Computed values

[HSE06-D3(BJ)//r2SCAN+rVV10] α-cristobalite SiO₂(101) with a single-silanol density of 4.9 nm⁻², reaction O-WF5* + HCOOH → O-WF4(O2CH)* + HF (co-reactant's ligand exchange; following O-H* + WF6 → O-WF5* + HF; the grafted W is bonded to one O of the surface), periodic cell with a 1.63 nm² cross section: calculated E_LUMO − E_HOMO of the thin slab before the step (surface states counted) = 4.51 eV, highest occupied level of the slab relative to the vacuum level before the reaction = -9.41 eV, E_LUMO − E_vac of the slab before reaction = -4.90 eV, calculated HOMO–LUMO gap of the thin slab at the TS (including surface states) = 4.34 eV, calculated thin-slab band gap with surface states for the product surface after any gaseous product has desorbed = 4.30 eV, position of the slab's highest filled level on the vacuum scale following the reaction and release of any volatile product = -9.19 eV